Computed values

ωB97X-D3(BJ) gives the transition state for gas-phase ligand exchange between NbBr5 and SiH2I2 to give NbBr4I and SiH2BrI (singlet pathway) a distance between the Nb and Br atoms of the bond being broken of 2.71 angstrom, a breaking-bond Nb-Br MBO of 0.62, a distance between the Si and I atoms of the bond being broken of 2.71 angstrom, a breaking-bond Si-I MBO of 0.64, a length of the developing niobium–iodine bond of 2.81 angstrom and a Mayer bond order (MBO) of the Nb–I bond being formed of 0.83.